{"compound": "MgMnZn4Se6", "space_group": "P-6", "method": "SevenNet-0 (machine-learned potential)", "remark": "doubtful: the cell and its end members may not have kept one structure", "MgMn5Se6–MgZn5Se6 mixing energy (P-62m endmembers as reference) [meV atom⁻¹]": -13.77}